TaSSe, two-dimensional crystal, same cell size and shape as MoSSe by r²SCAN → density of states within about 0.2 eV of the Fermi level 0.770 states/eV per atom
ordered Cd0.75Zn0.25O in Pm-3m, cubic by r²SCAN (remark: doubtful) → density of states within about 0.2 eV of the Fermi level 0.018 states/eV per atom